First-principles data

At the HSE06 level, MgSnPAs (#9) shows a mean distance from P to its 4 nearest neighbours of 2.533 Å.